First-principles data

formula & case & method & remark & Li magnetic moment (Hirshfeld) [μ_B] & net magnetic moment (spin) [μ_B] \\
\hline
lone lithium adatom on suspended monolayer 1H-MoS2 with one oxygen dopant replacing an S atom of the upper face & adsorbed from below & r2SCAN+rVV10 & the spin state depends on the k-mesh & 0.00 & 1 \\
single Li atom on freestanding pristine monolayer 1H-MoTe2 & at its adsorption site & r2SCAN+rVV10 & the spin state depends on the k-mesh & 0.00 & 1 \\
one Li atom on free-standing pristine monolayer InSe & where it lands & r2SCAN+rVV10 & the spin state depends on the k-mesh & 0.01 & 1 \\
one Li atom on a free-standing pristine ZrS2 monolayer with the octahedral 1T structure & at its adsorption site & r2SCAN+rVV10 & the spin state depends on the k-mesh & 0.00 & 1 \\
one Li atom on free-standing pristine graphene, at 6% biaxial tension & at the transition state for passing through & r2SCAN+rVV10 & the spin state depends on the k-mesh & 0.00 & 0 \\